Computed values

Q: What does PBE0-D3(BJ)//ωB97X-D3(BJ) give for the gas-phase dissociative ionization e⁻ + VCl3(OSiMe3) → VCl3 + OSiMe3⁺ (rearranged) + 2 e⁻ (remark: not checked against measurements)?
A: The thermochemical threshold energy at 0 K is 9.96 eV.

Q: What does PBE0-D3(BJ)//ωB97X-D3(BJ) give for the gas-phase dissociative ionization e⁻ + ScH(NMe2)2 → ScH(NMe2)⁺ + NMe2 + 2 e⁻ (remark: not checked against measurements)?
A: The thermochemical threshold energy at 0 K is 9.54 eV.

Task: estimate the r2SCAN-D4//ωB97X-D3(BJ) result for the gas-phase dissociative ionization e⁻ + CoH(cod) → CoH⁺ + cod + 2 e⁻ (cod: 1,5-cyclooctadiene) (remark: not checked against measurements; a ground state's spin is unsure).
Answer: thermochemical threshold energy at 0 K 10.26 eV

Q: What does r2SCAN-D4//ωB97X-D3(BJ) give for the gas-phase ion-pair formation e⁻ + TiH(iPr)3 → TiH(iPr)2⁺ + iPr⁻ + e⁻ (remark: not checked against measurements)?
A: The thermochemical threshold energy at 0 K is 8.12 eV.

Q: What does PBE0-D3(BJ)//ωB97X-D3(BJ) give for the gas-phase dissociative electron attachment e⁻ + Ni(OH)(dmamp) → Ni(dmamp) + OH⁻ (dmamp: 1-dimethylamino-2-methyl-2-propoxo) (remark: not checked against measurements)?
A: The thermochemical threshold energy at 0 K is 2.56 eV.

Q: What does PBE0-D3(BJ)//ωB97X-D3(BJ) give for the gas-phase dissociative electron attachment e⁻ + AsMe2(NEt2) → AsMe(NEt2)⁻ + CH3 (remark: not checked against measurements)?
A: The thermochemical threshold energy at 0 K is 1.88 eV.

Q: What does ωB97M-V//ωB97X-D3(BJ) give for dissociative attachment of an electron to the isolated 1:1 pyridine adduct of LaCl3 to give the LaCl3⁻ anion and free pyridine (py: pyridine) (remark: not checked against measurements)?
A: The thermochemical threshold energy at 0 K is 0.03 eV.

Q: What does B2GP-PLYP-D3(BJ)//ωB97X-D3(BJ) give for the gas-phase dissociative ionization e⁻ + AsCl2(NiPr2) → AsCl(NiPr2) + Cl⁺ + 2 e⁻ (remark: not checked against measurements)?
A: The thermochemical threshold energy at 0 K is 16.18 eV.

Task: estimate the r2SCAN-D4//ωB97X-D3(BJ) result for the gas-phase electron-impact process ScCl3·py + e⁻ → ScCl3 + py⁺ + 2 e⁻ (py: pyridine) (remark: not checked against measurements).
Answer: thermochemical threshold energy at 0 K 10.53 eV

Q: What does PBE0-D3(BJ)//ωB97X-D3(BJ) give for the gas-phase dissociative electron attachment e⁻ + V(SiMe3)Cl3 → V(SiMe3)Cl2 + Cl⁻ (remark: not checked against measurements)?
A: The thermochemical threshold energy at 0 K is 0.09 eV.

Q: What does r2SCAN-D4//ωB97X-D3(BJ) give for the gas-phase dissociative ionization e⁻ + BCpMe2 → BCpMe⁺ + CH3 + 2 e⁻ (remark: not checked against measurements)?
A: The thermochemical threshold energy at 0 K is 8.39 eV.

Q: What does B2GP-PLYP-D3(BJ)//ωB97X-D3(BJ) give for the gas-phase dissociative ionization e⁻ + Cu(nacnac)(OH2) → Cu(nacnac)⁺ + H2O + 2 e⁻ (nacnac: N,N'-dimethyl-2,4-pentanediiminato) (remark: not checked against measurements; spin-contaminated)?
A: The thermochemical threshold energy at 0 K is 7.13 eV.

Q: What does CCSD(T)//ωB97X-D3(BJ) give for heterolytic Y–iPr cleavage of gas-phase Y(iPr)Cl2 by electron impact, yielding YCl2⁻ and the 2-propyl cation with the electron scattered (remark: not checked against measurements)?
A: The thermochemical threshold energy at 0 K is 8.43 eV.

Q: What does B2GP-PLYP-D3(BJ)//ωB97X-D3(BJ) give for the gas-phase dissociative electron attachment e⁻ + TaCl4(hfac) → TaCl3(hfac)⁻ + Cl (hfac: hexafluoroacetylacetonato) (remark: not checked against measurements)?
A: The thermochemical threshold energy at 0 K is 0.26 eV.

Task: estimate the CCSD(T)//ωB97X-D3(BJ) result for the gas-phase dissociative ionization e⁻ + Sn(iPr)(NMe2) → Sn(NMe2)⁺ + iPr + 2 e⁻ (remark: not checked against measurements).
Answer: thermochemical threshold energy at 0 K 8.45 eV

Task: estimate the CCSD(T)//ωB97X-D3(BJ) result for dissociative electron attachment to gas-phase TaCl4(NH2) forming NH2⁻ and TaCl4 (remark: not checked against measurements).
Answer: thermochemical threshold energy at 0 K 2.95 eV

Task: estimate the r2SCAN-D4//ωB97X-D3(BJ) result for the gas-phase dissociative electron attachment e⁻ + YCl2(NHtBu) → YCl2 + NHtBu⁻ (remark: not checked against measurements).
Answer: thermochemical threshold energy at 0 K 3.31 eV

Q: What does CCSD(T)//ωB97X-D3(BJ) give for the gas-phase ion-pair formation e⁻ + Mo(C4H6)(CO)2 → Mo(C4H6)(CO)⁻ + CO⁺ + e⁻ (ligand: butadiene) (remark: not checked against measurements; a ground state's spin is unsure)?
A: The thermochemical threshold energy at 0 K is 14.90 eV.

Q: What does ωB97M-V//ωB97X-D3(BJ) give for the gas-phase ion-pair formation e⁻ + Ti(NMe2)3(OSiH3) → Ti(NMe2)2(OSiH3)⁻ + NMe2⁺ (rearranged) + e⁻ (remark: not checked against measurements; a ground state's spin is unsure)?
A: The thermochemical threshold energy at 0 K is 8.69 eV.

Task: estimate the B2GP-PLYP-D3(BJ)//ωB97X-D3(BJ) result for the gas-phase dissociative ionization e⁻ + Mn(EtCp)(OH) → Mn(OH)⁺ + EtCp + 2 e⁻ (remark: not checked against measurements).
Answer: thermochemical threshold energy at 0 K 10.69 eV

Task: estimate the PBE0-D3(BJ)//ωB97X-D3(BJ) result for the gas-phase dissociative electron attachment e⁻ + TaO(OH)(OtBu)2 → TaO(OtBu)2 + OH⁻ (remark: not checked against measurements).
Answer: thermochemical threshold energy at 0 K 3.80 eV

Task: estimate the CCSD(T)//ωB97X-D3(BJ) result for the gas-phase dissociative ionization e⁻ + SiCpF3 → SiF3 + Cp⁺ + 2 e⁻ (remark: not checked against measurements).
Answer: thermochemical threshold energy at 0 K 11.95 eV

Q: What does B2GP-PLYP-D3(BJ)//ωB97X-D3(BJ) give for the gas-phase dissociative ionization e⁻ + Co(acac)(C2H4) → Co(acac) + C2H4⁺ + 2 e⁻ (acac: acetylacetonato) (remark: not checked against measurements; spin-contaminated; an electronic state is unsure)?
A: The thermochemical threshold energy at 0 K is 12.05 eV.

Task: estimate the B2GP-PLYP-D3(BJ)//ωB97X-D3(BJ) result for the gas-phase dissociative ionization e⁻ + Te(tBu)Cl → TeCl + tBu⁺ + 2 e⁻ (remark: not checked against measurements).
Answer: thermochemical threshold energy at 0 K 8.80 eV

Task: estimate the PBE0-D3(BJ)//ωB97X-D3(BJ) result for the EI channel yielding rearranged [N(Si(CH3)3)2]⁺ and neutral ZrCl3 from gas-phase ZrCl3(N(Si(CH3)3)2), with 2 electrons outgoing (hmds: bis(trimethylsilyl)amido) (remark: not checked against measurements).
Answer: thermochemical threshold energy at 0 K 10.19 eV

Q: What does CCSD(T)//ωB97X-D3(BJ) give for the gas-phase dissociative ionization e⁻ + PtMe3(NH2) → PtMe3 + NH2⁺ + 2 e⁻ (remark: not checked against measurements)?
A: The thermochemical threshold energy at 0 K is 13.79 eV.

Task: estimate the B2GP-PLYP-D3(BJ)//ωB97X-D3(BJ) result for the gas-phase dissociative ionization e⁻ + Fe(CO)4(PMe3) → Fe(CO)4⁺ + PMe3 + 2 e⁻ (remark: not checked against measurements; the double hybrid and the other functionals disagree; a ground state's spin is unsure).
Answer: thermochemical threshold energy at 0 K 11.70 eV

Q: What does r2SCAN-D4//ωB97X-D3(BJ) give for the gas-phase dissociative ionization e⁻ + BMe2(CH2SiMe3) → BMe(CH2SiMe3)⁺ + CH3 + 2 e⁻ (remark: not checked against measurements)?
A: The thermochemical threshold energy at 0 K is 9.57 eV.

Q: What does B2GP-PLYP-D3(BJ)//ωB97X-D3(BJ) give for the gas-phase dissociative ionization e⁻ + La(NH2)(NMe2)2 → La(NMe2)2⁺ + NH2 + 2 e⁻ (remark: not checked against measurements)?
A: The thermochemical threshold energy at 0 K is 8.55 eV.

Q: What does B2GP-PLYP-D3(BJ)//ωB97X-D3(BJ) give for the gas-phase dissociative ionization e⁻ + Se(NH2)(NHtBu) → Se(NH2) + NHtBu⁺ (rearranged) + 2 e⁻ (remark: not checked against measurements)?
A: The thermochemical threshold energy at 0 K is 7.08 eV.

Task: estimate the r2SCAN-D4//ωB97X-D3(BJ) result for the gas-phase dissociative ionization e⁻ + Al(OH)(Me-amd)2 → Al(Me-amd)2 + OH⁺ + 2 e⁻ (Me-amd: N,N'-dimethylacetamidinato) (remark: not checked against measurements).
Answer: thermochemical threshold energy at 0 K 18.42 eV

Task: estimate the CCSD(T)//ωB97X-D3(BJ) result for the gas-phase ion-pair formation e⁻ + ZnHPh → ZnPh⁺ + H⁻ + e⁻ (remark: not checked against measurements).
Answer: thermochemical threshold energy at 0 K 9.78 eV